Simulation summary

The (11-20) face of OsCrKO6 (space group P312) (10.2 Å film) was studied in DFT (PBEsol) (remark: not the ground state), where its ionisation energy equals 5.54 eV. A lead dopant on a tin site in D019 SnTi3 (space group P63/mmc) (1 in 6) was studied in r2SCAN-L (remark: doubtful: it includes the strain energy of another functional's geometry), where its substitution energy E_sub equals 0.92 eV. Within DFT (r2SCAN), the (010) face of SnPb2MgSe4 (space group C2/m) (4.2 Å film) is found to have an average nearest-neighbour interatomic distance of 2.696 angstrom, a vertical distance between the film's topmost and bottommost nuclei of 2.626 angstrom and a shortest interatomic distance d_min of 2.611 angstrom. A neutral W vacancy (site 1 of 2) in W2Mo3AlN6 (space group P3m1) (48-atom cell, from the pure elements) was studied in r2SCAN-L (remark: doubtful: it includes the strain energy of another functional's geometry), where its formation energy equals 0.56 eV. I substituting for Se (site 3 of 5) in Mo3VSe7Te (space group Cm) (1 in 28) was studied in SOGGA11 (remark: doubtful: it includes the strain energy of another functional's geometry), where its substitution energy E_sub equals 0.72 eV. Within hybrid DFT (HSE06), a neutral Al-on-Ni antisite (next to 3 Al, 4 Hf and 4 Ni) in Hf2Ni3CuAl2 (space group P3m1) (32-atom cell, from the pure elements) (remark: doubtful: it includes the strain energy of another functional's geometry) is found to have a formation energy of 0.62 eV. Within PET-MAD-S 1.6 (machine-learned potential), a neutral vacant platinum site (next to 2 S, 2 Se and 2 Te) in Pt5S4Se3Te3 (space group P1) (30-atom cell, from the pure elements) (remark: doubtful: it includes the strain energy of another functional's geometry) is found to have a formation energy of 2.04 eV. Within hybrid DFT (HSE06), a silver dopant on a niobium site (7-fold site) in Nb5Se4 (space group I4/m) (1 in 15) is found to have a substitution energy E_sub of 1.70 eV.